Computed values

Compound  Functional  Remark  Result  expt.
Mo (110)/SiS2 (010) stack  r2SCAN+rVV10 with HSE06 band edges  this method failed a lab check: a barrier's change between two metals on one substrate  n-type barrier height 1.50 eV; p-type barrier height 2.37 eV  -
Ce (001)/fluorite-type ThO2 (111) stack  r2SCAN+rVV10 with HSE06 band edges  -  n-type barrier height 1.36 eV  -
Sn on InP(110)  r2SCAN with HSE06 band edges  this method failed a lab check: a barrier's change between two contacts on one III–V crystal; this method failed a lab check: a barrier's change between two nitrides or other such compounds on Si or Ge  n-type barrier height 0.324 eV; p-type barrier height 1.01 eV  Sn on InP: Schottky barrier for electrons = 0.35 eV (300 K, n-type; average where reported values spread)
Fm-3m Al(111) on Fm-3m BaF2(111), fit 2  r2SCAN+rVV10 with HSE06 band edges  this method failed a lab check: a barrier's change between two metals on one substrate  n-type barrier height 2.29 eV; p-type barrier height 6.55 eV  -
PdBi2/single-layer SnS junction  r2SCAN+rVV10 with HSE06 band edges  this method failed a lab check: a barrier's change between two contacts, against spectra  n-type barrier height 0.805 eV; p-type barrier height 1.33 eV  -
Ag3Sn (001)/TiO2 (100) [P4_2/mnm] stack  r2SCAN+rVV10 with HSE06 band edges  this method failed a lab check: a barrier's change between two metals on one substrate  n-type barrier height 0.461 eV; p-type barrier height 2.91 eV  -
RuO2 (101)/PbF2 (110) stack  r2SCAN+rVV10 with HSE06 band edges  this method failed a lab check: a barrier's change between two metals on one substrate  n-type barrier height 2.32 eV; p-type barrier height 3.11 eV  -
Bi(0001) on AlF3(11−20) (rhombohedral trifluoride structure)  r2SCAN+rVV10 with HSE06 band edges  -  n-type barrier height 1.71 eV  -
Na contact to In2AsP (001)  r2SCAN with HSE06 band edges  this method failed a lab check: a barrier's change between two contacts on one III–V crystal; this method failed a lab check: a barrier's change between two nitrides or other such compounds on Si or Ge  n-type barrier height -0.289 eV; p-type barrier height 1.04 eV  -
SrSn2As2 (0001)/CaZnF4 (112) stack  r2SCAN+rVV10 with HSE06 band edges  this method failed a lab check: a barrier's change between two metals on one substrate  n-type barrier height 1.78 eV; p-type barrier height 6.04 eV  -
C49-TiSi2 on GaAs(110)  r2SCAN with HSE06 band edges  this method failed a lab check: a barrier's change between two contacts on one III–V crystal; this method failed a lab check: a barrier's change between two nitrides or other such compounds on Si or Ge  n-type barrier height 0.373 eV; p-type barrier height 0.853 eV  -
C2/m CuAl(10-1) on P63mc GaN(10-10)  r2SCAN+rVV10 with HSE06 band edges  this method failed a lab check: a barrier's change between two metals on one substrate  n-type barrier height 1.11 eV; p-type barrier height 2.09 eV  -